We ran r²SCAN+rVV10 with HSE06 band edges on a Mo0.75W0.25S2/HfSe2 heterobilayer and found that its electron barrier from the lower sheet into the upper is 0.665 eV.
When a ScOBr/GaS heterobilayer is calculated with r²SCAN+rVV10 with HSE06 band edges, the electron barrier from the lower sheet into the upper is 0.231 eV.
We ran r²SCAN+rVV10 with HSE06 band edges on a film of tetragonal Ga2AsP(100) [zincblende (110)] on B1 CdO(100) and found that its valence offset (film less substrate) is 1.59 eV and its conduction offset (film less substrate) is 2.47 eV.
When P-3m1 PdTe2(0001) on P3121 BaZnO2(0001), fit 2 is calculated with r²SCAN+rVV10 (remark: this method failed a lab check: work of separation), the work of separation is 0.799 J/m².
We ran r²SCAN+rVV10 on trigonal Sc2C(0001) on top of hexagonal Zn(0001), lattice match 2 and found that its work of separation is 2.28 J/m², its shortest distance across is 2.80 Å and its contact potential is -0.219 eV.
We ran r²SCAN+rVV10 on hcp Er(10-11) on top of orthorhombic Ca3VN3(001) and found that its shortest distance across is 2.30 Å and its interface dipole is 0.729 eV.
When hexagonal MoC(10-11) on top of TiSi2(111) (Fddd) is calculated with r²SCAN+rVV10, the work of separation is 3.51 J/m², the shortest distance across is 1.93 Å and the contact potential is -0.576 eV.
When Ir3Ba on amorphous HfO2 is calculated with r²SCAN (remark: a learned potential made the glass), the work function of the parted electrode is 2.37 eV and the unrelaxed work of separation is 2.14 J/m².
When trigonal HfTe2(0001) on top of hexagonal Ru(10-10), lattice match 3 is calculated with r²SCAN+rVV10, the work of separation is 1.58 J/m², the shortest distance across is 2.54 Å and the contact potential is -0.0763 eV.
We ran r²SCAN+rVV10 with HSE06 band edges on R-3m Bi(01-12) on Pnma P2O5(100) (remark: this method failed a lab check: a barrier's change between two metals on one substrate) and found that its electron barrier is 0.757 eV and its hole barrier is 6.85 eV.
We ran r²SCAN+rVV10 on tetragonal K2HgO2(001) on top of hexagonal WSe2(0001) and found that its work of separation is 0.267 J/m², its shortest distance across is 3.44 Å and its interface dipole is -0.708 eV.
When cubic TaN(100) on top of rhombohedral AlF3(01-12) is calculated with r²SCAN+rVV10 (remark: this method failed a lab check: work of separation), the work of separation is 0.832 J/m².
When a film of orthorhombic SrSnO3(001) on cubic BP(110) is calculated with r²SCAN+rVV10 with HSE06 band edges, the valence offset (film less substrate) is -3.35 eV and the conduction offset (film less substrate) is -1.73 eV.
We ran r²SCAN+rVV10 with HSE06 band edges on P3121 GaPO4(10-12) on I4/mmm Ca4Sb2O(001) and found that its valence offset (film less substrate) is -4.02 eV and its conduction offset (film less substrate) is 1.33 eV.
When hexagonal C(0001) on top of tetragonal AgAuF4(101) is calculated with r²SCAN+rVV10, the shortest distance across is 3.01 Å and the interface dipole is -2.39 eV.
We ran r²SCAN+rVV10 on the Ag(001)–ζ-Fe2N-type W2C(111) interface and found that its work of separation is 2.35 J/m², its work of adhesion (at most twice the metal's surface energy) is 2.35 J/m², its contact angle is 35.8 degrees and its spacing is 1.82 Å.
When face-centered cubic Pt(111) on top of monoclinic HfZrO4(10-2) [ferroelectric hafnia (210)] is calculated with r²SCAN+rVV10, the shortest distance across is 2.01 Å and the interface dipole is 0.631 eV.
When a film of hexagonal CdS(0001)A on rhombohedral Sb2Te3(0001) is calculated with r²SCAN+rVV10 with HSE06 band edges, the valence offset (film less substrate) is -0.814 eV and the conduction offset (film less substrate) is 1.17 eV.
When cubic AuZn(110) on top of orthorhombic InS(010), lattice match 3 is calculated with r²SCAN+rVV10, the shortest distance across is 2.27 Å and the interface dipole is -1.26 eV.
We ran r²SCAN+rVV10 with HSE06 band edges on body-centered cubic Li(100) on top of tetragonal NiSi3P4(102) (remark: this method failed a lab check: a barrier's change between two metals on one substrate) and found that its electron barrier is 0.513 eV and its hole barrier is 0.399 eV.
We ran HSE06 + SOC on the junction between ZnCdSe (37.5% Zn) and Cd0.25Mg0.75S0.375Se0.625 (substrate: InP(001)) and found that its electron barrier from the first layer into the second is 0.671 eV, its hole barrier from the first layer into the second is 0.772 eV, its theoretical first layer's gap is 1.62 eV and its theoretical second layer's gap is 3.06 eV.
When the Ru(0001)–rutile-type ZnF2(110) interface is calculated with r²SCAN+rVV10 (remark: this method failed a lab check: a work of adhesion's change between two substrates), the work of separation is 0.930 J/m², the work of adhesion (at most twice the metal's surface energy) is 0.926 J/m² and the contact angle is 136 degrees.
We ran r²SCAN+rVV10 with HSE06 band edges on a film of cubic CsCl(110) on cubic GaAs(110) and found that its valence offset (film less substrate) is -1.63 eV and its conduction offset (film less substrate) is 3.65 eV.
When fcc Ni(100) on top of tetragonal ZnP2(001) is calculated with r²SCAN+rVV10, the shortest distance across is 2.18 Å and the interface dipole is 0.805 eV.